Simulation summary

Crystal; Space group; Case; Method; Remark; Result
quartz-type GeO2; -; Ru interstitial (Ru(i)), with the pure elements as reservoirs; rev-vdW-DF2 with HSE06 band edges; "a lower state may be missing; an unsure finite-size correction; not checked against measurements"; "formation energy for E_F in the middle of the band gap 3.14 eV; ground-state defect charge for E_F − E_V = E_g/2 2 e"
gas-phase reaction Li(dmp) → Li + dmp; -; dmp: 3-dimethylaminopropyl; a collision-limit estimate on ωB97M(2)//PBE0-D3(BJ); not checked against measurements; "maximum possible log10 k∞ at 200 °C, k∞ in s⁻¹ -9.2; maximum possible log10 k∞ at 300 °C, k∞ in s⁻¹ -4.6; maximum possible log10 k∞ at 400 °C, k∞ in s⁻¹ -1.3"
gaseous NbO(OMe)2; -; name: dimethoxooxoniobium; ωB97M-V//ωB97X-D3(BJ); -; "energy change of the cation on relaxation from the neutral geometry -0.35 eV; anion relaxation energy (E_relaxed − E_neutral geometry) -0.12 eV"
ordered Hf0.5Zr0.5O2; Pc; substitutional Si on the Hf site (Si(Hf)), polar orthorhombic phase, Hf and Zr in alternate (001) planes, charge -1, spin 1/2, about C1 symmetry, nucleus: O with 1 Si at 1.70 Å, 1 Hf at 2.11 Å and 1 Zr at 2.26 Å, 1.7 Å from the atom with the most spin; r2SCAN on HSE06 geometries; -; "oxygen-17 quadrupole coupling constant (QCC) 3.05 MHz; atomic spin population (Voronoi partitioning) 0.047 electrons"
gaseous Mg(NMe2); -; name: (dimethylamido)magnesium; ωB97X-D3(BJ); -; internuclear separation R(Mg–N) 1.915 Å
Si-doped Σ13 (431)[-111] symmetric tilt grain boundary of bcc Mo; -; substituting for Mo, 3.95 solute atoms per nm²; PBEsol + Landauer transport; "the same calculation in r2SCAN missed its lab check on pure metals' clean boundaries; may not be converged"; "additional specific resistance due to the solute 0.245 fΩ m²; specific resistance (resistance × area) 1.02 fΩ m²; mean electron reflectance 55.4 %; Landauer conductance per unit area 0.5457 ×10¹⁵ S/m²"
SiH3Cl adsorbed on hydroxylated anatase TiO2(001) with 4.7 × 10¹⁴ terminal OH per cm²; -; coverage 0.78 per nm², intact; RPBE-D3//r2SCAN+rVV10; "not checked against measurements; partly dissociated, with a bond stretched by over 18%; the real surface's reconstruction is left out"; adsorption energy (negative if bound) -0.24 eV
Al(acac)(CH3)2 adsorbed on Al-terminated RuAl(100); -; acac: acetylacetonate; detailed balance with unit sticking on r2SCAN+rVV10//rev-vdW-DF2; the same calculation in rev-vdW-DF2 missed its lab check on binding energies; "lg(k_des/s⁻¹) at T = 200 °C -7.6; lg(k_des/s⁻¹) at T = 300 °C -2.7; lg(k_des/s⁻¹) at T = 400 °C 0.7"